Simulation summary

Compound  Symmetry  Case  Theory  Remark  Result  experiment
RuNiGaAl  P4mm  -  PBEsol  -  volume 12.7 Å³ per atom  -
stishovite (SiO$_{2}$)  P4$_{2}$/mnm  (1 0 0) facet, 18.9 Å thin film  PBEsol  -  surface energy 1.31 J/m²  SiO2 (amorphous): mean surface energy = 0.26 J/m² (siloxane (Si-O-Si) surface)
SiGe(0 0 1)  Pnma  hydrogen-terminated film, 3.4 Å thick  rev-vdW-DF2  -  ionization potential 4.96 eV  -
E-phase TiNiSi(0 1 0)  -  3.7 Å thin film  PBE  -  work function 4.43 eV  -
Ba$_{2}$Pd$_{7}$Hg$_{3}$O$_{14}$  C2/m  B$_\text{i}^{0}$ defect, periodic cell with 26 atoms  r²SCAN  -  density of states within about 0.4 eV of the Fermi level 0.242 states/eV per atom  -
TiGe$_{2}$O$_{6}$(0 0 1)  C2  17.3 Å thin film  RPBE  -  ionization potential 8.20 eV  -
NiAg  P$\bar{6}$m2  -  PBE  doubtful  net magnetic moment 0.10 μB per atom  -
In$_{4}$PAs$_{2}$Sb  Pm  -  MACE-MPA-0 (machine-learned potential)  -  formation energy -0.19 eV per atom  -
PbSi$_{9}$(11$\bar{2}$0)  R3m  4.0 Å thin film  LDA  doubtful: it includes the strain energy of another functional's geometry  surface energy 1.01 J/m²  -
GeSb$_{2}$STe$_{3}$  R3m  -  LDA  -  lowest optical phonon at the zone centre (negative if imaginary) 41.14 cm⁻¹  -
SrMgCuSb2  P3m1  (11-20) surface, 4.4 Å film  PET-OMAD-S (machine-learned potential)  -  surface energy 0.51 J/m²  -
corundum-type In2O3  R-3c  (0001) surface, 9.7 Å film  HSE06@PBE  -  ionization potential 7.48 eV  In2O3 (Ia-3): ionisation energy = 8.15 eV
In$_{2}$PSb  R3m  Pb$_\text{In}$ defect (next to 3 P and 1 Sb), 1 of 14 replaced  MACE-MPA-0 (machine-learned potential)  -  substitution energy 0.62 eV  -
WMoTe$_{4}$  P$\bar{6}$m2  Vac$_\text{Mo}^{0}$ defect, referenced to the elemental phases, 24 atoms per supercell, biaxial ε$_{∥}$ = -1.5% in (0001)  optB88-vdW  doubtful: it includes the strain energy of another functional's geometry  formation energy 2.49 eV  -
H4NF  P63mc  (10-10) surface, 7.5 Å film  PW91  -  electron affinity 1.22 eV  -
BAs  P6$_{3}$/mmc  two-dimensional crystal, 3 layers thick  HSEsol  -  electron affinity 4.92 eV  -